Formula & Space group & System & Method & Remark & ΔEf [eV] \\
\hline
Ba4Ag2O & P2_1/m, No. 11 & neutral Ba vacancy (14-fold site), 28-atom cell, chemical potentials of the pure elements & DFT-HSE06 & doubtful: it includes the strain energy of another functional's geometry & 1.62 \\
FrRuF6 & R-3m, No. 166 & neutral F self-interstitial, 24-atom cell, chemical potentials of the pure elements & r²SCAN+D3(BJ)-ATM & - & 0.86 \\
Pd5BiAs & P4/mmm & neutral Bi-on-As antisite, 28-atom cell, from the pure elements & optB88-vdW & doubtful: it includes the strain energy of another functional's geometry & 2.09 \\
Al7P2As3Sb2 & R3m, No. 160 & neutral Al-on-As antisite (site 1 of 3), 56-atom cell, chemical potentials of the pure elements & DFT-HSE06 & doubtful: it includes the strain energy of another functional's geometry & 4.07 \\
Pb4Sn3S7 & Cm, No. 8 & neutral Pb vacancy (site 3 of 4), 42-atom cell, chemical potentials of the pure elements & DFT-PBEsol & - & 1.53 \\
Sr2AgGeSi2 & Fmmm & neutral O interstitial, 24-atom cell, from the pure elements & DFT-PBEsol & - & -3.34 \\
Si2CGe & Pmc21 & neutral Ge-on-Si antisite (site 3 of 4), 32-atom cell, from the pure elements & r²SCAN+SOC & doubtful: it includes the strain energy of another functional's geometry & 0.42 \\
Cu3In7 & Im-3m, No. 229 & neutral Cu vacancy, 40-atom supercell, Cu-rich conditions & DFT-r2SCAN & - & 0.03 \\
HfRuFeGa & F-43m & neutral Hf-on-Ru antisite, 32-atom cell, from the pure elements & PET-OMat-S (machine-learned potential) & - & 1.07 \\
ordered In0.75Ga0.25As0.75Sb0.25 & Amm2, No. 38 & neutral Ga-on-In antisite (next to 4 As), 32-atom cell, chemical potentials of the pure elements & DFT-HSE06 & doubtful: it includes the strain energy of another functional's geometry & 0.07 \\
Cd7SnS2Se6 & Cm, No. 8 & neutral Se vacancy (site 6 of 6), 32-atom cell, chemical potentials of the pure elements & vdW-DF-cx & doubtful: it includes the strain energy of another functional's geometry & 2.60 \\
IrAu2Zn5 & C2/m, No. 12 & neutral Zn vacancy (next to 4 Ir and 8 Zn), 32-atom cell, chemical potentials of the pure elements & DFT-PBEsol & doubtful & 0.17 \\
NaAlP2S6 & Fdd2, No. 43 & neutral Al-on-Na antisite, 40-atom cell, chemical potentials of the pure elements & DFT-HSE06 & doubtful: it includes the strain energy of another functional's geometry & 3.21 \\
Y8As4PSe3 & R-3m, No. 166 & neutral Se vacancy, 32-atom cell, chemical potentials of the pure elements & DFT-HSE06 & doubtful: it includes the strain energy of another functional's geometry & 4.58 \\
PtPdTe2Se2 & Pc, No. 7 & neutral Pt vacancy, 24-atom cell, chemical potentials of the pure elements & DFT (LDA) & doubtful: it includes the strain energy of another functional's geometry & 0.91 \\
AgSn2 & I4/mmm, No. 139 & neutral interstitial C, 27-atom supercell, Ag-rich conditions & BEEF-vdW & doubtful: it includes the strain energy of another functional's geometry & 3.33 \\
Mn2RhGa & F-43m, No. 216 & neutral Ga-on-Mn antisite (next to 4 Mn and 4 Rh), 32-atom cell, chemical potentials of the pure elements & DFT-r2SCAN & not the ground state; doubtful: it includes the strain energy of another functional's geometry & -0.14 \\
Li2TeI6 & - & neutral Li vacancy in a sheet, 63-atom cell, chemical potentials of the pure elements & DFT-r2SCAN & doubtful: it includes the strain energy of another functional's geometry & 3.73 \\
V3WAl2C2 & P3m1, No. 156 & neutral W vacancy, 32-atom cell, chemical potentials of the pure elements & DFT-PBEsol & - & 2.17 \\
SnSi5 & P3m1 & neutral Sn vacancy (site 2 of 2), 36-atom cell, Sn-rich & DFT-r2SCAN & doubtful: a label or description may not fit the structure that was computed & 0.98 \\
Li2TeCl6 & P-31m, No. 162 & neutral Cl vacancy, 27-atom cell, chemical potentials of the pure elements & HSE06+D3(BJ) & doubtful: it includes the strain energy of another functional's geometry & 2.05 \\
ordered GaP0.5Sb0.5 & P1, No. 1 & neutral Sb vacancy (site 1 of 3), 24-atom cell, chemical potentials of the pure elements & DFT (LDA) & doubtful: it includes the strain energy of another functional's geometry & 2.66 \\
Ta2TiC3 & P-3m1, No. 164 & neutral Ti vacancy, 48-atom cell, chemical potentials of the pure elements & PET-OMAD-S (machine-learned potential) & - & 7.67 \\
Zn8STe7 & R3m & neutral Te vacancy (site 5 of 7), 48-atom cell, from the pure elements & r²SCAN+D3(BJ)-ATM & doubtful: it includes the strain energy of another functional's geometry & 3.87 \\
Hg6S2Se3Te & P-4m2, No. 115 & neutral Hg vacancy (site 2 of 3), 24-atom cell, chemical potentials of the pure elements & DFT-HSE06 & doubtful: it includes the strain energy of another functional's geometry & 1.06 \\
SrAg2GaSn & I4mm, No. 107 & neutral Ga-on-Ag antisite, 25-atom cell, chemical potentials of the pure elements & DFT-HSE06 & doubtful: it includes the strain energy of another functional's geometry & -0.37 \\
InAl5As3Sb3 & P3m1, No. 156 & neutral Al-on-Sb antisite (site 1 of 3), 36-atom cell, chemical potentials of the pure elements & SevenNet-l3i5 (machine-learned potential) & - & 1.60 \\
lithium sulfate & Cmcm, No. 63 & neutral S vacancy, 42-atom cell, chemical potentials of the pure elements & MACE-MPA-0 (machine-learned potential) & - & 8.70 \\
Mg4AuCu & I422 & neutral Au vacancy, 48-atom cell, from the pure elements & DFT-PBEsol & - & 2.11 \\
TiPd3Zn2 & P4/mmm, No. 123 & neutral Ti-on-Zn antisite, 24-atom cell, chemical potentials of the pure elements & DFT-r2SCAN & - & 0.14 \\
Sr3Pd4Sb4 & Immm & neutral Sb vacancy (5-fold site), 33-atom cell, from the pure elements & DFT-PBEsol & - & 2.83 \\
ordered Mg0.25Zn0.75S0.5Se0.5 & P3m1, No. 156 & neutral Se-on-S antisite (site 2 of 4), 64-atom cell, chemical potentials of the pure elements & DFT (LDA) & doubtful: it includes the strain energy of another functional's geometry & 0.47 \\